We ran HSE06 on substitutional Si on the La site paired with substitutional Y on the La site in A-type lanthana (charge 0, spin 1/2, about Cs symmetry, nucleus: La with 7 O at 2.39 to 2.88 Å, 3.69 Å from the atom with the most spin, mean of 2 alike) (remark: this charge is never the stable one; the isotropic part lacks core polarization) and found that its isotropic hyperfine constant a_iso of ¹³⁹La is 27.4 MHz and its anisotropic ¹³⁹La hyperfine coupling constant b (A∥ = a + 2b) is 9.63 MHz.